First-principles data

the gas-phase reaction CH2CHI → C2H2 + HI; transition-state theory on PBE0-D3(BJ) with Lindemann falloff (remark: the same calculation in ωB97M-V missed its lab check on main-group rates); log10 of the rate coefficient in s⁻¹ at 300 °C with N2 as bath gas at 100 Pa: -9.9
monoclinic HfO2 [P21/c], C on O's site next to C on O's site, charge +2, on the O site with 3 Hf at 2.04 to 2.14 Å; r2SCAN meta-GGA (remark: such values missed their lab check); initial-state O 1s core-level binding energy shift relative to pristine bulk for an atom 2.7 Å from the defect center (3rd highest value among 3 inequivalent site types at that distance): 0.26 eV; initial-state ΔEB(O 1s) w.r.t. perfect crystal (one atom at r = 2.7 Å from defect center, 2nd highest value of 3 site types at this r): 0.39 eV; initial-state ΔEB(O 1s), defective minus perfect crystal, for a single atom 2.7 Å from the defect centre (highest signed value of 3 site types there): 0.73 eV; initial-state O 1s BE shift vs. pristine bulk (one atom, 2.8 Å from defect center): 0.42 eV; initial-state O 1s BE shift vs. pristine bulk (one atom, 2.9 Å from defect center): 0.28 eV; initial-state O 1s ΔBE referenced to the defect-free host (1 atom, distance to defect center 3.1 Å, algebraic minimum over 2 nonequivalent sites at that distance): 0.51 eV
the aqueous cleavage of the B-O bond of B(OH)2-OSi(OH)3 (a cluster model of borosilicate glass) by HCl, 3 further explicit waters, etchant at 1 mol/L, its parts already together, associative path; ωB97M-V/C-PCM//B3LYP-D4 (remark: this method missed its lab check; in ωB97M-V/SMD it lies below a neighboring minimum, so is no barrier from that side); relative free energy of the second transition structure (H transfer) at 25 °C, with the sum of the isolated reactants set to zero: 74.7 kJ mol⁻¹
SiGe (F-43m) with Al on 6.25% of the Ge sites (1.5×10²¹ cm⁻³), ordered alloy, periodic array of neutral dopants, at the undoped r2SCAN lattice, no spin-orbit coupling; LAK on r²SCAN geometries (remark: the same calculation in HSE06 missed its lab check); calculated Eg(charged) − Eg(neutral) for the undoped host with as many holes in jellium: 0.030 eV; optical mass of the pristine host at the same hole density with compensating jellium: 0.365 m0; unscreened plasmon energy of the undoped host at matched hole density in a homogeneous neutralizing background: 2.35 eV
trigonal LiNbO3, Hf atom occupying a Nb lattice site (Hf_Nb); r²SCAN with HSE06 band edges + a polaron self-interaction correction (remark: such peaks were too low in GaN; this method missed its lab check on levels); PL peak position for radiative electron capture by the 0 charge state: 2.64 eV
amorphous SiO2 with 4.1 OH per nm², Si3H8 adsorbed, 1.45 nm² cell; transition-state theory on optB88-vdW//r²SCAN+rVV10 (remark: not checked against measurements; one patch of a glass that a learned potential made; the slab has a lower form); Arrhenius activation energy for molecular desorption (250 °C): 0.78 eV; base-10 logarithm of the rate constant for desorption of the intact molecule in s⁻¹ at 150 °C: 7.8; base-10 logarithm of the rate constant for desorption of the intact molecule in s⁻¹ at 250 °C: 9.6; base-10 logarithm of the rate constant for desorption of the intact molecule in s⁻¹ at 350 °C: 10.8; base-10 logarithm of the rate constant for desorption of the intact molecule in s⁻¹ at 450 °C: 11.6
(001) face of silicon (2×1 structure, rest of the surface covered with H), band of the Si-H stretch of SiH2 bonded to two Si (the higher in wavenumber of 2 such; one mode per cell) at the reacting site before the step Cl* + H* → HCl(g) (with one atom from each of two neighbouring top atoms that aren't dimerised (SiH-Cl and SiH-H); each site atom also has an outer H), slab model with a cell area of 2.4 nm²; rev-vdW-DF2; mean bond length ⟨r⟩ of the stretching bonds: 1.494 Å
amorphous In-Ga-Zn-O (In:Ga:Zn = 5:1:6), O vacancy (charge +1; the missing O was bonded to 2 In and 2 Zn; nearest metals In at 1.7 Å, In at 2.1 Å, Zn at 2.4 Å, Zn at 2.7 Å and Zn at 2.9 Å); HSE06 hybrid DFT (remark: not checked against measurements; a learned potential made the glass; it may ionize in a larger cell); energy measured from the midpoint of the two neighbouring charge states' energies (never thermodynamically stable if positive): 0.22 eV
amorphous In-Ga-Zn-O (In:Ga:Zn = 1:3:2), O atom (bonded to 3 Ga; 2.80 Å from the defect) at an O vacancy (charge 0; the missing O was bonded to 1 In and 3 Ga; nearest metals Ga at 1.4 Å, Ga at 1.5 Å, Ga at 2.4 Å, In at 2.4 Å and Ga at 3.2 Å); HSE06 on r²SCAN geometries (remark: such values missed their lab check; a learned potential made the glass); ¹⁷O quadrupole coupling C_Q (eQV_zz/h): 5.84 MHz
amorphous Si3N4 with 4.3 NH2 and 4.3 NH per nm², GeH4 adsorbed, 1.16 nm² cell; ωB97M-V//r²SCAN+rVV10 (remark: not checked against measurements; one patch of a glass that a learned potential made; the slab has a lower form); non-dissociative adsorption energy (negative if bound): -0.39 eV
formation of the CHI2⁺/H⁻ ion pair in electron collisions with free CH2I2 molecules; CCSD(T)//ωB97X-D3(BJ) (remark: not checked against measurements); 0 K thermochemical threshold energy: 11.09 eV
SrPtIn2 [Cmcm], r2SCAN structure, axes a < c < b; r²SCAN + Boltzmann transport with a constant mean free path (remark: not checked against measurements); transverse ordinary magnetoresistance Δρ/ρ0 (three-axis mean, B × mean free path = 100 T·nm): 1.7 %; transverse ordinary magnetoresistance Δρ/ρ0 (three-axis mean, B × mean free path = 1000 T·nm): 45 %; relative resistivity change from orbital motion in a longitudinal magnetic field, averaged over three axes at Bℓ = 100 T nm: 0.55 %; relative resistivity change from orbital motion in a longitudinal magnetic field, averaged over three axes at Bℓ = 1000 T nm: 14 %
Sc-substituted wurtzite GaN (25% cation-site substitution), Ga36Sc12N48 SQS (one configuration), (0001) film strained biaxially by +3%, homogeneous +P to -P or reverse switching through the layered hexagonal structure; HSE06 on r²SCAN+rVV10 geometries (remark: not checked against measurements); ferroelectric switching barrier: 249.4 meV per formula unit
amorphous Al2O3 with 7.2 OH/nm², reaction O-H* + Ti(NMe2)4 → O-Ti(NMe2)3* + HNMe2 (Ti(NMe2)4 = tetrakis(dimethylamido)titanium), 1.11 nm² periodic slab model; optB88-vdW//r²SCAN+rVV10 (remark: not checked against measurements; one patch of a glass that a learned potential made; the slab has a lower form); overall reaction energy, separated reactants to separated products (annealed surface): -2.16 eV
single Sn atom on free-standing graphene with a divacancy, 4 rim atoms replaced by N and O in turn, relaxed adsorbed position, 70 atoms per periodic cell of the sheet; r²SCAN+rVV10; vacuum level on the atom's side minus Fermi level: 3.66 eV
CaCu2Sn2 [C2/m], structure optimized with r2SCAN, axes chosen so that a > c > b; DFT (PBEsol); average Fermi velocity: 8.08 ×10⁵ m/s